DFT results

1. NaLi₅P₂(11-20) slab (space group P3m1), 4.3 Å film: LDA CBM depth below vacuum 2.41 eV
2. InGaAlP₃(010) slab (space group Cm), 7.9 Å film: PBEsol CBM depth below vacuum 4.19 eV
3. SrCaTe₂(110) slab (space group P4/mmm), 9.7 Å film: LDA CBM depth below vacuum 2.98 eV
4. claudetite (As₂O₃), two-dimensional structure, 2 layers: PBE+D3(BJ) CBM depth below vacuum 2.10 eV
5. CuPt-ordered Ga₂PAs(11-20) slab, 4.0 Å film: WC+SOC CBM depth below vacuum 3.72 eV
6. NaMoO₂(11-20) slab (space group R-3m), 5.6 Å film: r2SCAN CBM depth below vacuum 1.85 eV
7. HfSiO₄(110) slab (space group F-43m), 11.7 Å film: PBE CBM depth below vacuum 4.74 eV
8. In₃Al₂AsSb₄(11-20) slab (space group R3m), 6.7 Å film: PBE+D3(BJ) CBM depth below vacuum 4.55 eV
9. orthorhombic ZnSb(010) slab (space group Pbca), 11.5 Å film: WC CBM depth below vacuum 4.00 eV
10. SnGeS2Se2, sheet: PBEsol (remark: doubtful) CBM depth below vacuum 5.71 eV
11. ferroelectric LiNbO3 (space group R3c), (11-20) surface, 10.3 Å film: HSE06@PBE CBM depth below vacuum 3.09 eV [lab value: LiNbO3 (R3c): electron affinity 1.5 eV]
12. InScO3 (space group R3c), (11-20) surface, 10.9 Å film: LDA CBM depth below vacuum 4.94 eV